Calculated properties

| Compound | Case | Functional | Remark | Minimum Ga–O bond length [Å] | Maximum bond distance r_max(Ga–O) [Å] | Distance from surface Ga to the bonded O atom of the adsorbate [Å] |
|---|---|---|---|---|---|---|
| hydroxylated (010) surface of β-Ga2O3 with OH densities of 5.8 nm⁻² (terminal) and 5.8 nm⁻² (bridging) | surface Ga atom (bonded to 5 O, and to O of the adsorbate; 1.8 Å below the adsorbate-free surface's top heavy atom) beside reacted acetylacetone (enol) (split into C5H7O2 (on Ga) and H (on O)), coverage 0.73 per nm² | r2SCAN+rVV10 | other products may be lower | 1.91 | 2.10 | 2.04 |
| amorphous InGaZnO4 surface at a coverage of 6.9 OH per nm² | surface Ga atom (bonded to 4 O, and to O of the adsorbate; 1.1 Å below the adsorbate-free surface's top heavy atom) beside the adsorbed product of the step O-MoF5* + H2O → O-MoF4(OH)* + HF (earlier: MoF6 binds at O-H and loses F as HF), coverage 0.86 per nm² | r2SCAN+rVV10 | one small patch, and a learned potential made the glass; the surface is metastable, as it has a lower form; the product may have lower forms | 1.85 | 2.00 | 1.92 |